First-principles data

GGA-PBEsol run on RbHg2GaTe4 (I222) finished: formation energy from the elements = -0.39 eV per atom
r2SCAN-L run on CaMn2Sn2 (I4/mmm) (remark: not the ground state; doubtful: it includes the strain energy of another functional's geometry) finished: formation energy from the elements = -0.18 eV per atom